{"compound": "scandium gallium oxide (Sc3GaO6)", "space_group": "Cmc21", "system": "under 12 GPa", "method": "PBEsol", "lowest Γ-point phonon frequency excluding acoustic modes (imaginary reported as negative) [cm-1]": 103.3, "mean high-frequency relative permittivity": 4.809, "direction-averaged n(0)": 2.193}
{"compound": "K2Na2OSe", "space_group": "P4mm", "system": "+1.6% (100) biaxial strain", "method": "PBEsol", "lowest Γ-point phonon frequency excluding acoustic modes (imaginary reported as negative) [cm-1]": -54.99, "mean high-frequency relative permittivity": 3.833, "direction-averaged n(0)": 1.958}